DFT results

r²SCAN gives a rhodium-for-gallium substitution in wurtzite gallium mononitride in No. 186 (q = +2) (remark: such values missed their lab check) an initial-state N 1s BE shift vs. the perfect crystal (avg. of 3 atoms, 1.9 Å from defect center) of 2.14 eV, an initial-state chemical shift of the nitrogen 1s binding energy for one atom 2.0 Å from the centre of the defect, referenced to the perfect lattice of 2.05 eV and an initial-state chemical shift of the nitrogen 1s binding energy for one atom 3.2 Å from the centre of the defect, referenced to the perfect lattice of 0.87 eV.
LAK with a full core hole on r²SCAN geometries gives an O atom (neighbours Ga at 1.82 Å (which has 4 O), Zn at 1.90 Å (4 O), In at 2.21 Å (6 O), In at 2.63 Å (6 O)) in amorphous In-Ga-Zn oxide (In:Ga:Zn = 2:1:3) (defect-free, quenched sample 3, 1 eV broadening, energy scale calibrated to ZnO's measured peak) (remark: not checked against measurements; a learned potential made the glass) an O K-edge absorption intensity at the top of peak 1 of 3 (as a cross section) of 1.09 Mb, an absolute height of the 2nd of 3 peaks in the oxygen K-edge absorption spectrum of 0.72 Mb and an O K-edge XANES intensity at the top of peak 3 of 3 (as a cross section) of 0.39 Mb.
rev-vdW-DF2//r²SCAN+rVV10 predicts that the etch step (*O)SiF3 + CF3(g) → *OCF3 + SiF3(g) (CF3• breaking the last Si-O back bond, from the O side; once the site has reacted with 1 HF) on amorphous SiO2 with 4.1 F per nm² (at a site where one Si atom starts bonded to F at 1.56, F at 1.56, F at 1.57, O at 1.60 Å, 1.45 nm² cell) (remark: r2SCAN+rVV10 missed its lab check on barriers; one patch of a glass that a learned potential made; one site of one small amorphous model; semilocal DFT tends to lower or remove radicals' barriers; the surface is metastable, as it has a lower form) has a reaction barrier with respect to the adsorbed reactant of 2.09 eV, an energy of the transition state relative to the isolated reactants of 2.00 eV and a reverse activation energy from the adsorbed products of 0.47 eV.
ωB97M-V/SMD//B3LYP-D4 gives the Si-Si bond-breaking attack of HF2⁻(aq) on the SiF3-SiH2SiH3 cluster model of silicon (explicit solvation by 3 further H2O, 1 mol dm⁻³ etchant, by an associative mechanism) (remark: this method missed its lab check; no saddle was found, so a constrained structure stands in for it) a G(TS1) − G(separated reactants) for Si–F formation at 25 °C of 25.6 kJ mol⁻¹.
LAK on r²SCAN geometries predicts that a Ga atom (neighbours O at 1.79, 1.79, 1.87 and 1.94 Å; nearest metal Ga at 2.69 Å; 2.29 Å from the defect) at interstitial H (charge +1; as a hydroxyl; nearest metals Ga at 2.3 Å, Ga at 2.5 Å, In at 2.5 Å, Ga at 2.6 Å and Ga at 3.0 Å) in amorphous In-Ga oxide (In:Ga = 1:5) (remark: such values missed their lab check; a learned potential made the glass) has a ⁷¹Ga NMR quadrupolar coupling parameter C_Q of 31.0 MHz and a quadrupolar asymmetry of 0.56.
RPBE predicts that H diffusion along the Ir(111)/N-terminated WC-type TaN(0001) coincidence interface (16:13 lattice match, 13.9° rotation, strains of 2.7% and 2.7% in TaN) (remark: the same calculation in r2SCAN missed its lab check; an idealized interface) has an E_seg relative to the most stable bulk Ir site (negative = bound) of -1.60 eV.
r²SCAN gives a vacancy of Al next to a vacancy of As in zinc-blende AlAs in F-43m (charge 0, atom: As with 4 Al at 2.41 to 2.51 Å, 4.0 Å from the defect) a net Bader charge on As in the ground state of -2.00 e and a change in As Bader charge relative to the perfect crystal of -0.01 e.
TASK gives an N vacancy near the interface of SiO2 on GaN(1-100) (1.7 Å into the GaN from interface 1, at a site bonded to 4 Ga) (remark: one site in one model; the defect moves or rebonds away from this site; includes a wider rearrangement of the stack; the same calculation in HSE06 missed its lab check) an effective electron correlation energy, U_eff, of the defect in charge state 0 of -0.90 eV.
r²SCAN+rVV10 predicts that titanium-doped o-HfO2 (Pbcn), dopant content 6.25% of cation sites (polar-phase (001) in-plane lattice, ε∥ = 0%, this phase in its lowest-energy epitaxial orientation, single quasirandom Hf30Ti2O64 supercell) (remark: not checked against measurements) has a relative energy with respect to the ferroelectric Pca2_1 film of 64.7 meV per formula unit.
r²SCAN on r²SCAN+rVV10 geometries predicts that intact adsorbed octafluorocyclobutane on bare TiSi2 (001) substrate (C54 phase) (adsorbate coverage of 0.64 per nm²) (remark: the thin slab distorts; the surface is metastable, as it has a lower form; at best metastable, as a reacted form is lower) has a work function Φ of the adsorbate/substrate system of 3.57 eV.
r²SCAN + T-matrix and Boltzmann transport predicts that Mn on Ga's site in beta-Ga2O3 in C2/m (octahedral Ga site, neutral, 4 unpaired electrons, 1e20 defects/cm³, averaged over directions) (remark: this method missed its lab check; leaves out scattering by the defect's spin or reorientation; probably a little high, from the phonon mesh) has a suppression of the phonon thermal conductivity at 300 K of 7.8 % and an added lattice thermal resistivity Δ(1/κL) at 300 K of 4.5 m K/kW.
r²SCAN on HSE06 geometries predicts that Cr on Si's site in 3C-SiC in F-43m (3C polytype, charge +1, spin 1/2, about D2d symmetry, nucleus: Si with 4 C at 1.88 to 1.90 Å, 3.1 Å from the atom with the most spin, mean of 8 alike) has a spin density integrated over the atom's Voronoi cell of 0.010 electrons.
HISS predicts that carbon at an interstitial site in monoclinic zirconium(IV) oxide in No. 14 (total magnetic moment 1 μB for q = +3 and 0 μB for q = +2, metastable configuration at q = +3) (remark: one charge is never the lowest (negative U); the host also self-traps holes; such barriers missed their lab check, and real ones can be far lower) has a classical h⁺ capture barrier (CCD curve crossing, q_initial = +2) of 0.00 eV and a Marcus-theory energy barrier to hole capture, initial charge +2 of 0.00 eV.
HSE06 gives a Zr atom (bonded to 7 O at 1.99 to 2.62 Å; 3.3 Å from the defect's centre; 1.5 Å into the orthorhombic Hf0.5Zr0.5O2 from the interface) at an O vacancy with added N (charge +5; 1.0 Å into the amorphous SiO2 from the interface) in a stack of layer of (100)-oriented o-Hf0.5Zr0.5O2 with an amorphous SiO2 underlayer (remark: one small model of the interface; the alloy is an ordered stand-in; includes a wider rearrangement of the stack; atoms move off their sites; the passivant doesn't stay bonded at the defect) a ground-state intrinsic atomic orbital (IAO) charge on the zirconium atom of 1.63 e.
ωB97X-D3(BJ) predicts that the transition state of the gas-phase abstraction Ru(cod)(CO)3 + NH2 → Ru(cyclo[CH2CH2CHCHCH2CHCHCH])(CO)3 + NH3 (doublet path; cod: 1,5-cyclooctadiene) has a C···H separation in the bond undergoing cleavage of 1.25 angstrom, a Mayer bond order (MBO) of the C–H bond being broken of 0.61, a r(N–H) for the bond being formed of 1.39 angstrom and a Mayer bond order of the forming N-H bond of 0.43.
harmonic transition-state theory on rev-vdW-DF2 predicts that Al(CH3)3Cl* dissociating to Al(CH3)3* + Cl* on Al/Cu-terminated θ-CuAl2(101) (remark: this method missed its lab check on barriers; only an estimate, as no saddle converged) has a log10 kf(200 °C) in s⁻¹ of 11.7, a log10 kf(300 °C) in s⁻¹ of 12.0, a log10 kf(400 °C) in s⁻¹ of 12.2 and a log₁₀(k_−1/s⁻¹), reverse step, per site with θ = 1 for each reacting adsorbate, T = 300 °C of 9.9.